At the r2SCAN ΔSCF on r2SCAN+rVV10 geometries level, a surface Ir atom (bonded to 9 Ir, and to W of the adsorbate; 0.2 Å above the adsorbate-free surface's top heavy atom; one of 2 alike) beside the adsorbed product of the step WCl4* → WCl3* + Cl* (earlier: WCl5 dissociates at its bond to Cl) on bare Ir(111) (coverage 0.98 per nm²) (remark: its lab check passed, but had no case like this; the product may have lower forms) shows a binding energy of the Ir 4f7/2 photoemission line (zero at the Fermi level, calibrated using one measured line) of 60.69 eV, an Ir 4f7/2 binding energy shift relative to the substrate peak of -0.12 eV, an Ir 4f7/2 CLS in the initial-state approximation, relative to the substrate peak of -0.31 eV and a relaxation contribution to the Ir 4f7/2 chemical shift with respect to the substrate peak of 0.19 eV.